Calculated properties

[r2SCAN molecular dynamics] single-layer MoS2 in which S has been replaced by O at a density of 2.9 per square nanometre, recoil ejection of Mo from the surface, kick along the outward normal to the Mo atom, which has 4 Mo-S and 2 Mo-O bonds to the surface and lies 1.66 Å below the highest atom, 1.40 nm² cell at 0 K, one trajectory after a recoil of 19.8 eV: kinetic energy of the Mo along the normal (at 81.66 fs) = 3.56 eV, kinetic energy of the Mo along the normal (at 105.66 fs) = 1.83 eV, kinetic energy of the Mo along the normal (at 133.37 fs) = 1.28 eV, kinetic energy of the Mo along the normal (at 165.19 fs) = 0.94 eV, kinetic energy of the Mo along the normal (at 204.19 fs) = 0.73 eV